C$_{18}$H$_{10}$Cl$_2$N$_2$O$_4$ [P2$_1$/c, No. 14], at p = 4.5 GPa by r²SCAN+D3(BJ) => longest center-to-vertex distance in the C coordination polyhedron 1.520 Å, change in cell volume -14.18 %
Nb2AlN [P63/mmc], +2.4% biaxial strain in the (10-10) plane by HSE06 => calculated bandgap 0.00 eV
In$_2$Ga$_3$AlAs$_6$ [P1, No. 1], ordered, space group C2, 43% unlike pairs by r2SCAN => relative energy E$_{rel}$ (reference: C222 ordering) -1.280 meV per atom
K$_2$PdH$_6$ [Fm-3m, No. 225] by LDA => CBM effective mass 0.55 m₀
Nb$_2$Se$_3$ [P2$_1$/m, No. 11], shear strain of +4.5% between the [001] and [010] directions by LAK => electronic DOS in a window of about ±0.2 eV centered on the Fermi energy 0.431 states/eV per atom
Ru$_2$Pt$_2$Ni$_5$ [C2/m, No. 12] by PBEsol => average distance from the Ru site to its 12 nearest neighbors 2.576 Å
AuNi4In [Cmmm] by HLE17 => electronic DOS in a window of about ±0.2 eV centered on the Fermi energy 0.856 states/eV per atom
La$_3$Mg$_4$Lu [P4/mmm, No. 123] by MACE-MPA-0 (machine-learned potential) => cell volume per atom 29.8 Å^3/atom